Calculated properties

At the r2SCAN+rVV10 level, the etch step (*O)(*Si)(*SiCl)SiCl + Cl2(g) → (*O)(*Si)SiCl2 + *SiCl2 (Cl2 breaking the Si-Si dimer bond; O inserted in one of its back bonds) on Si(100)-(2×1), with one Cl on each dimer atom (1.18 nm² cell) (remark: the molecule's second half may instead land elsewhere or escape) shows a length of the new Si-Cl bond in the product (shorter of two) of 2.05 Å and a length of the new Si-Cl bond in the product (longer of two) of 2.06 Å.